Relaxed structures from a DFT study of the reaction TiF4* → TiF3* + F* on Al-terminated γ-TiAl(110) precovered with 19.0 Ti per nm²

They can include metastable forms and reference structures, such as a clean host or a free molecule. Learned potentials proposed many of the starting structures, and made any amorphous part.

A slab (Al48Ti62), relaxed in rev-vdW-DF2 with the first 48 atoms held:
110
Lattice="12.1905 0 0 -4.0635 11.2331 0 0 0 27.5" pbc="T T F"
Al 0 1.404 6
Al 4.064 1.404 6
Al 8.127 1.404 6
Al 0 4.212 6
Al 4.064 4.212 6
Al 8.127 4.212 6
Al 0 7.021 6
Al 4.064 7.021 6
Al 8.127 7.021 6
Al 0 9.829 6
Al 4.064 9.829 6
Al 8.127 9.829 6
Ti 2.032 0 7.404
Ti 6.095 0 7.404
Ti 10.159 0 7.404
Ti 2.032 2.808 7.404
Ti 6.095 2.808 7.404
Ti 10.159 2.808 7.404
Ti -2.032 5.617 7.404
Ti 2.032 5.617 7.404
Ti 6.095 5.617 7.404
Ti -2.032 8.425 7.404
Ti 2.032 8.425 7.404
Ti 6.095 8.425 7.404
Al 0 1.404 8.808
Al 4.064 1.404 8.808
Al 8.127 1.404 8.808
Al 0 4.212 8.808
Al 4.064 4.212 8.808
Al 8.127 4.212 8.808
Al 0 7.021 8.808
Al 4.064 7.021 8.808
Al 8.127 7.021 8.808
Al 0 9.829 8.808
Al 4.064 9.829 8.808
Al 8.127 9.829 8.808
Ti 2.032 0 10.212
Ti 6.095 0 10.212
Ti 10.159 0 10.212
Ti 2.032 2.808 10.212
Ti 6.095 2.808 10.212
Ti 10.159 2.808 10.212
Ti -2.032 5.617 10.212
Ti 2.032 5.617 10.212
Ti 6.095 5.617 10.212
Ti -2.032 8.425 10.212
Ti 2.032 8.425 10.212
Ti 6.095 8.425 10.212
Al 0.003 1.407 11.615
Al 4.064 1.405 11.605
Al 8.125 1.402 11.613
Al -0.001 4.212 11.618
Al 4.064 4.219 11.612
Al 8.128 4.205 11.612
Al -0.003 7.019 11.614
Al 4.066 7.023 11.614
Al 8.127 7.021 11.605
Al 0 9.822 11.612
Al 4.063 9.828 11.618
Al 8.128 9.835 11.612
Ti 10.157 0.007 12.993
Ti 2.041 2.821 12.979
Ti 6.085 2.811 12.975
Ti 10.161 2.801 13
Ti 2.029 5.623 12.996
Ti 6.107 5.614 12.973
Ti 10.149 5.603 12.977
Ti -2.042 8.428 12.976
Ti 2.034 8.417 12.998
Ti 6.104 8.438 12.978
Ti -2.02 11.23 12.974
Ti 2.022 11.22 12.976
Al 0.034 1.409 14.444
Al 4.064 1.404 14.423
Al 8.093 1.4 14.439
Al -0.033 7.017 14.444
Al 4.098 7.025 14.441
Al 8.127 7.022 14.423
Al -0.002 4.21 14.486
Al 4.075 4.24 14.454
Al 8.119 4.181 14.456
Al -0.008 9.796 14.457
Al 4.061 9.826 14.481
Al 8.138 9.858 14.455
Ti 10.15 0.031 15.8
Ti 2.087 2.85 15.787
Ti 6.044 2.819 15.791
Ti 10.159 2.771 15.829
Ti 2.029 5.646 15.804
Ti 6.151 5.606 15.789
Ti 10.103 5.576 15.784
Ti -2.085 8.436 15.791
Ti 2.039 8.387 15.826
Ti 6.148 8.466 15.786
Ti -1.973 11.222 15.789
Ti 1.979 11.192 15.782
Ti 4.066 1.405 17.222
Ti 8.128 7.019 17.221
Ti 0.367 1.421 17.299
Ti 7.765 1.389 17.298
Ti 8.192 4.14 17.278
Ti 0.005 4.226 17.292
Ti 3.993 4.301 17.273
Ti -0.365 7.004 17.3
Ti 4.429 7.035 17.299
Ti 0.071 9.751 17.275
Ti 4.073 9.842 17.288
Ti 8.052 9.922 17.271
Ti 10.165 1.34 18.133
Ti 2.028 6.963 18.135
